Simulation summary

Calculations on Sc3Hf3TaN8 (R-3m) with r2SCAN meta-GGA yield a volume of 12.0 Å³ per atom.